Calculated properties

Q: What does PET-MAD-S 1.6 (machine-learned potential) give for Ga2CuAgSe4 (No. 82) (+1% isotropic strain within the (001) plane)?
A: The E(ε) − E(0) is 0.875 meV per atom and the mean in-plane stress (negative in compression) is 0.602 GPa.

Task: estimate the DFT (PBE) result for PbMg (No. 51) (+2% strain applied along the [010] axis) (remark: doubtful: the cell may not be fully relaxed).
Answer: electronic DOS in a window of about ±0.2 eV centered on the Fermi energy 0.427 states/eV per atom, mean carrier speed at the Fermi energy 11.44 10⁵ m/s, E(ε) − E(0) 2.106 meV per atom and uniaxial stress (tension positive) 0.276 GPa

Q: What does PET-MAD-S 1.6 (machine-learned potential) give for cristobalite-like boron orthophosphate?
A: The elastic stiffness c44 is 68.43 GPa, the Poisson's ratio from the Hill-averaged bulk and shear moduli is 0.103, the longitudinal wave velocity of the polycrystalline aggregate is 7.167 km s⁻¹, the isotropic aggregate V_S is 4.768 km s⁻¹ and the θ_D^el is 707.3 K.

Task: estimate the HSE06@PBE result for Si5GeN8 (No. 6) (-1.5% strain applied along the [100] axis).
Answer: computed smallest direct gap 5.667 eV